Crystal & System & Theory & Remark & Initial-state gallium 1s core-electron binding energy minus its mean value in the film without defects [eV] & Change in the atom's initial-state Ga 1s binding energy on introducing the defect [eV] \\
\hline
amorphous Ga-Zn oxide (Ga:Zn = 2:1) & Ga atom (bonded to 5 O; 3.59 Å from the defect) at an O vacancy holding one H (charge +1; as H on metal; the missing O was bonded to 3 Ga; nearest metals Ga at 1.7 Å, Ga at 2.1 Å, Ga at 3.0 Å, Ga at 3.0 Å and Zn at 3.1 Å) & r²SCAN & not checked against measurements; a learned potential made the glass; without the cell's charged background, about 0.2 eV higher per unit of positive charge; with the core hole its sign may differ & 0.20 & 0.01 \\